DFT results

r2SCAN+rVV10 predicts that the reaction SiH2Cl* → SiH2* + Cl* (decomposition of an adsorbed fragment; the group's Cl moves to a surface Si atom that is three or more bonds from its site, and its Si atom bonds to a surface Si atom that is two bonds from its site) at the two atoms of one dimer (Si-SiH2Cl and Si-Cl) on otherwise clean (2×1)-Si(001) with a lone P atom right below the active site (2.36 nm² surface cell) (remark: this method missed its lab check on barriers; a state with two lone dangling bonds may have a lower, spin-polarized form; its electronic state is in doubt) has an activation energy of the reverse reaction of 1.33 eV. HSE06 predicts that the Fe_i defect in alpha-aluminum oxide (0 charge state, S = 1, near-S6 symmetry) has a sum of Al atomic spin populations of -0.07 electrons, a sum of Fe atomic spin populations of 1.96 electrons and a sum of O atomic spin populations of 0.11 electrons.